First-principles data

* aminated monoclinic HfO2(001) with 3.8 × 10¹⁴ cm⁻² bridging NH2 and 3.8 × 10¹⁴ cm⁻² bridging OH, surface Hf atom (bonded to 5 O and N, and to O of the adsorbate; 1.2 Å below the adsorbate-free surface's top heavy atom; one of 2 alike) beside reacted HCOOH (split into CHO2 (on Hf) and H (on N)), coverage 0.95 per nm²: r2SCAN+rVV10 (remark: the surface is metastable, as it has a lower form; other products may be lower) shortest Hf-O bond distance 2.01 angstrom, length of the longest hafnium–oxygen bond 2.22 angstrom, bond length d(Hf-N) 2.22 angstrom, length of the Hf-O bond to the adsorbed species 2.35 angstrom